DFT results

Q: What does ωB97X give for NaBa₂SbO in P4/mmm?
A: The calculated minimum direct band gap is 4.368 eV.

Q: What does PET-MAD-S 1.6 (machine-learned potential) give for the yttrium niobium selenide YNbSe₄ in C2/c (under biaxial strain of -2% in the (010) plane) (remark: without LO-TO splitting)?
A: The ω_max(Γ) is 300 1/cm.

Task: estimate the r²SCAN result for the lithium silver oxide LiAg₃O₂ in Amm2.
Answer: frequency of the highest optical mode at Γ in the computed cell 625.0 1/cm

Q: What does PET-OMAD-S (machine-learned potential) give for intermetallic BaPdCdGa in R3m (-1% uniaxial strain parallel to [0001])?
A: The softest optical mode frequency at q = 0 (negative if unstable) is 62.68 1/cm.

Q: What does PET-MAD-S 1.6 (machine-learned potential) give for the lanthanum silver gold silicide La₂Ag₃AuSi₄ in C222 (pressure: 4.5 GPa) (remark: without LO-TO splitting)?
A: The ω_max(Γ) is 448 1/cm.

Task: estimate the MS0 result for intermetallic MgScIrSn in F-43m.
Answer: V/N 17.5 A^3/atom

Task: estimate the PET-OMAD-S (machine-learned potential) result for SrAuSn3 in I4mm.
Answer: V/N 27.1 A^3/atom

Q: What does B1WC give for the thorium nitride Th₃N₄ in R-3m?
A: The calculated minimum direct band gap is 2.941 eV.

Task: estimate the SevenNet-0 (machine-learned potential) result for the sodium yttrium indium bromide NaYIn₂Br₆ in R3.
Answer: V/N 36.2 A^3/atom

Task: estimate the evGW@r2SCAN result for HgBeZn₂S₂Se₂ in P2.
Answer: calculated band-gap energy 2.43 eV

Q: What does TM give for YAgGe₂S₄ in P2/m (remark: doubtful)?
A: The CBM effective mass is 0.62 m0.

Task: estimate the HSEsol result for Nb₄TaC₂N₃ in P-6m2.
Answer: density of states within about 0.2 eV of the Fermi energy 0.319 states/eV per atom